r²SCAN run on Hf4Ti2Al3N3 (C2/c) finished: states at Fermi level with spin-orbit coupling = 0.37 per eV per atom, cohesive energy with spin-orbit coupling = 6.08 eV/atom
r²SCAN run on HfAuB (Cmcm) finished: mean interband ε2 from 800 to 2500 nm = 17
r²SCAN run on LaYCu (I4mm) finished: states at the Fermi level = 1.04 per eV per atom
r²SCAN+U run on CuFeAu2O6 (C2/c) finished: electron mass (at 3° from c) = 1.9 m_e, electron mass (along b) = 7.7 m_e, electron mass (at 3° from the normal to the bc plane) = 8.6 m_e
r²SCAN+rVV10 run on C14H14Cl2N4O4 (P21/c) finished: electron density of states mass = 9.1 m_e, effective density of conduction states at 300 K = 6.9e+20 per cm³, distance to the next conduction band = 0.00 eV, hole mass = 13 m_e, hole density of states mass = 13 m_e, effective density of valence states at 300 K = 1.2e+21 per cm³
r²SCAN run on PtCu2Au (Pmmm) finished: colour CIELAB (L*) = 83, colour CIELAB (a*) = 0.00, colour CIELAB (b*) = 5, colour CIELAB (C*) = 5
r²SCAN+rVV10 run on Cs3Ge2I7 (I4/mmm) finished: volume = 43.8 Å³ per atom
r²SCAN run on Zr2BiS (R3m) finished: plasma frequency = 4.21 eV, rms Fermi velocity = 4.90 ×10⁵ m/s, resistivity times mean free path = 14.9 ×10⁻¹⁶ Ω m², lowest plasma frequency = 3.96 eV, highest plasma frequency = 4.33 eV, resistivity times mean free path along best axis = 14.1 ×10⁻¹⁶ Ω m²